Calculated properties

DFT (r2SCAN) predicts that Tl₃AsSeS₂ (space group Cm) has a mean atomic volume of 29 A^3/atom. DFT (PBE) predicts that MgPd3N3F3 (space group Pm) has a mean atomic volume of 14 A^3/atom.